Calculated properties

We ran PBE+D3(BJ) on an atomically thin sheet of indium(II) telluride (#194) (1 layer) and found that its electron affinity is 3.84 eV.
When the (10-10) MgZrN2 surface (#166) (3.7 Å film) is calculated with PBE, the electron affinity is 3.29 eV.
When a (110) slab of gallium monophosphide (about 8 Å thick, with Sb for the outermost P) is calculated with vdW-DF-C09, the electron affinity is 3.85 eV.
When the (110) rutile-type silicon(IV) oxide surface (11.9 Å film) is calculated with HSE06@PBE, the electron affinity is 3.35 eV. Experimentally, SiO2 (amorphous) has an electron affinity of 0.9 eV (298 K).
We ran PBE on the (100) B3Al2As5 surface (#5) (16.5 Å film) and found that its electron affinity is 3.68 eV.
When an atomically thin sheet of carbon (#166) (5 layers) is calculated with rev-vdW-DF2, the electron affinity is 4.46 eV. As measured, C (graphene, P6/mmm) has an electron affinity of 4.6 eV (monolayer).
We ran SCAN on the (110) gallium monoarsenide surface (12.1 Å film) and found that its electron affinity is 4.01 eV. In experiments on it, the electron affinity is 4.07 eV (single crystal, (110) face, photoelectric threshold minus gap).
When the (11-20) GaAlNAs surface (#156) (9.0 Å film) is calculated with PBE, the electron affinity is 4.62 eV.